r²SCAN+rVV10 predicts that CsCd4As3 in R-3m has a theoretical band gap of 0.00 eV.
r2SCAN predicts that CsCdZnF6 in Imma has a states at the Fermi level of 0.25 per eV per atom.
r2SCAN gives orthorhombic Sr2AcTaN4 in Pmn2_1 an electrons per atom (filled shells, Ac 6d) of 1.7, a band centre from the valence band top (filled shells, Ac 6d) of -2.26 eV, an electrons per atom (filled shells, Ac 5f) of 0.4, a band centre from the valence band top (filled shells, Ac 5f) of -1.67 eV, an electrons per atom (filled shells, Ta 5d) of 3.1 and a band centre from the valence band top (filled shells, Ta 5d) of -2.52 eV.
r2SCAN gives cubic Ra2LuSbO6 in Fm-3m a nearest neighbours (Sb–O) of 2.01 Å, a nearest neighbours (Lu–O) of 2.22 Å and a nearest neighbours (Ra–O) of 2.99 Å.
r2SCAN predicts that orthorhombic Ca2RhPtZn in Imm2 has a theoretical band gap of 0.00 eV.
r2SCAN predicts that orthorhombic ZrTa5 in Cmmm has a plasma frequency of 6.57 eV, a rms Fermi velocity of 4.56 ×10⁵ m/s, a resistivity times mean free path of 5.61 ×10⁻¹⁶ Ω m², a lowest plasma frequency of 5.89 eV, a highest plasma frequency of 7.64 eV and a resistivity times mean free path along best axis of 4.15 ×10⁻¹⁶ Ω m².
r2SCAN predicts that hexagonal Sr2Pd12Si7 in P-6 has a mean Bader charge (Sr) of 1.36 e, a mean Bader charge (Pd) of -0.53 e and a mean Bader charge (Si) of 0.51 e.
r²SCAN shifted to the HSE06 gap predicts that monoclinic ZnSnF4 in C2/c has a refractive index at long wavelengths of 1.75, an electronic permittivity of 3.07, a refractive index at 589 nm of 1.79, a birefringence at long wavelengths of 0.014, a birefringence at 589 nm of 0.013 and a Abbe number of 26.
r2SCAN gives monoclinic ZnB3O4(OH)3 in P2_1/c a formation energy of -1.98 eV per atom.
r²SCAN+U gives orthorhombic BiMoO4 in Pnc2 an elastic constant (C11) of 226 GPa, an elastic constant (C12) of 120 GPa, an elastic constant (C13) of 58.4 GPa, an elastic constant (C22) of 205 GPa, an elastic constant (C23) of 79.7 GPa and an elastic constant (C33) of 128 GPa.
r²SCAN+rVV10 predicts that PdSn4Se3 in Pm has a wavelength (dip in reflectance) of 460 nm and a reflectance (dip in reflectance) of 51 %.
r²SCAN+U predicts that orthorhombic Ce3PuO8 in Cmmm has a magnetisation of 0.29 T.